Simulation summary

rVV10 run on WMo3Se2Te6 in P3m1, -1.5% uniaxial strain along [0001] finished: mean lateral strain ε_lat = 0.148 %
GGA-PBEsol run on TaInS2 in P-6m2, ε_[1-100] = +1.5%, uniaxial finished: mean lateral strain ε_lat = -0.234 %
GGA-PBE run on Pb3HgMgTe5 in R3m, +1.6% uniaxial strain along [0001] finished: mean lateral strain ε_lat = -0.539 %
GGA-PBE run on Cs2AgGaCl6 in P-3m1, ε_[0001] = +1.6%, uniaxial finished: mean lateral strain ε_lat = -0.047 %
GGA-PBEsol run on MoN in P63/mmc, -0.8% uniaxial strain along [0001] finished: mean lateral strain ε_lat = 0.205 %
GGA-PBEsol run on WO3 in P4/nmm, +0.75% uniaxial strain along [001] finished: mean lateral strain ε_lat = -0.129 %
r²SCAN run on Cd6SeSTe4 in P3, ε_[1-100] = +2.4%, uniaxial finished: mean lateral strain ε_lat = -0.847 %
GGA-PBEsol run on vanadium dioxide in I4/mmm, ε_[001] = +3%, uniaxial finished: mean lateral strain ε_lat = -1.540 %
GGA-PBE run on Zn2SSe in P3m1, -0.75% uniaxial strain along [11-20] finished: mean lateral strain ε_lat = 0.209 %
GGA-PBE run on Pt6InBi in P4/mmm, ε_[001] = +0.75%, uniaxial finished: mean lateral strain ε_lat = -0.302 %
GGA-PBE run on Sc2AlN3 in P-3m1, ε_[0001] = +2.4%, uniaxial finished: mean lateral strain ε_lat = -0.344 %
r²SCAN run on ZrWMo4N6 in P3m1, ε_[1-100] = -1.5%, uniaxial finished: mean lateral strain ε_lat = 0.368 %